{"compound": "monoclinic InAlGa₃BP₆", "space_group": "Cm, no. 8", "method": "HSE06", "enthalpy of mixing ΔH_mix from the Cm end members InGa₄BP₆ and InAl₄BP₆ [meV per atom]": -0.952}